First-principles data

formula & case & method & shortest Hf-Ru bond length between adsorbate and surface [Å] \\
\hline
Hf(OMe)4 adsorbed on Ru(0001), with a quarter layer of O in hcp hollows (2×2) & 0.99 intact molecules per nm² & rev-vdW-DF2 & 2.80 \\